Al4N3Sb (space group Pmm2) / HSE06 hybrid DFT / heat of formation -0.8 eV per atom
PdAgO2 (space group R-3m) / r2SCAN meta-GGA (remark: doubtful) / heat of formation -0.3 eV per atom
MgLa2TiO6 (space group R-3) / MACE-MPA-0 (machine-learned potential) / heat of formation -3.4 eV per atom
PtP2 (platinum diphosphide) (space group C2/c) / r2SCAN meta-GGA / heat of formation -0.7 eV per atom
Ga4PAs3 (space group R3m) / PET-MAD-S 1.6 (machine-learned potential) / heat of formation -0.5 eV per atom
PtMn3B2 (space group Fmm2) / r2SCAN meta-GGA / heat of formation -0.3 eV per atom
GaAl4PSb4 (space group R3m) / WC (remark: doubtful: it includes the strain energy of another functional's geometry) / heat of formation -0.2 eV per atom
MgCdZn3S5 (space group R3m) / SevenNet-0 (machine-learned potential) / heat of formation -0.9 eV per atom
Mg4HgZnTe6 (space group P3m1) / optB88-vdW (remark: doubtful: it includes the strain energy of another functional's geometry) / heat of formation -0.7 eV per atom
K5PS (space group P4/mmm) / SevenNet-l3i5 (machine-learned potential) / heat of formation -0.6 eV per atom
MgCd3Te2SSe (space group Pm) / optB88-vdW (remark: doubtful: it includes the strain energy of another functional's geometry) / heat of formation -0.7 eV per atom
Pt7Cu (space group Fm-3m) / rev-vdW-DF2 / heat of formation -0.1 eV per atom